Computed values

crystal, functional, result
P4/mbm Nb3B2(100) on I41md NbP(101), r²SCAN+rVV10, work per unit area to separate the interface into two free surfaces 4.79 J/m²; shortest nearest-neighbor distance across the interface 2.35 angstrom; ΔΦ (film relative to the substrate) -0.59 eV
R3m MoS2(0001) on P-6m2 GaSe(0001), r²SCAN+rVV10, work per unit area to separate the interface into two free surfaces 0.25 J/m²; shortest nearest-neighbor distance across the interface 3.52 angstrom; interface dipole 0.09 eV